crystal & space group & system & method & average DOS within approximately ±0.2 eV of the Fermi level [states/eV per atom] \\
\hline
TaRe & Cmmm & (100) surface, 7.9 Å thick & LDA & 1.056 \\